{"formula": "magnesium-doped InAlP2 (P-4m2) with [Mg_In] = 1.4×10²¹ cm⁻³ (12.5% of that sublattice)", "case": "ordered-alloy model without spin-orbit coupling, periodic arrangement of neutral dopant atoms, undoped bulk r2SCAN cell dimensions", "xc": "DFT-r2SCAN", "remark": "not checked against measurements", "penetration of the Fermi level into the valence band of the impurity-free host with as many holes in a uniform negative background [eV]": 0.294}
{"formula": "AlAs (F-43m) with Be on 1.56% of the Al sites (3.4×10²⁰ cm⁻³)", "case": "periodic array of neutral dopants, at the undoped r2SCAN lattice, no spin-orbit coupling", "xc": "LAK on r2SCAN geometries", "remark": "not checked against measurements", "E_VBM − E_F (pristine host, rigid bands, equal hole concentration) [eV]": 0.092, "N(E_F) of the undoped host with rigid bands at the same hole concentration [per eV per cm³]": 5.5e+21}